Simulation summary

With r²SCAN+D3(BJ)-ATM, we obtain for a neutral Br vacancy (4-fold site) in a sheet of Y2OBr2 (20-atom cell) (remark: doubtful) an electron work function of 3.81 eV.
With r²SCAN+rVV10+SOC, we obtain for the Pt_In defect in α′-Ag3In (Pm-3m, no. 221) (1 in every 8 substituted) (remark: doubtful: it includes the strain energy of another functional's geometry) a substitution energy of 0.09 eV.
Calculations on the (010) surface plane of Mo4TaW2 (Cm, no. 8) (4.7 Å thick film) with DFT-r2SCAN yield an average nearest-neighbor distance of 2.539 Å, a separation of the film's two opposite outermost atomic planes of 3.053 Å and a minimum nearest-neighbour distance of 2.435 Å.
Calculations on AsBa4Br5 (Immm, no. 71) with DFT (LDA) yield an average electron effective mass of 0.40 m₀.
Calculations on Ag4Cl5Na (I4/mmm, no. 139) with DFT-PBEsol yield a ΔHf of -0.70 eV per atom.
Calculations on a (10-10) film of MoPd5 (about 8 Å thick ({11-20} on the underlying hexagonal axes), with Ni for the outermost Pd) with DFT-PBEsol yield an average nearest-neighbor distance of 2.464 Å, a thickness excluding van der Waals radii of 6.342 Å and a nearest-neighbour distance from a substitution site to the rest of the slab of 2.420 Å.
Calculations on In2Ga2Se3Te (Pm) with LC-ωPBE+SOC yield a computed widest DOS gap near the Fermi level EF of 5.263 eV and a computed electronic gap between occupied and empty levels of 5.263 eV.
Calculations on ScO (scandium monoxide) (R-3m, no. 166) with DFT-HSE06 yield a computed band-gap energy of 0.00 eV.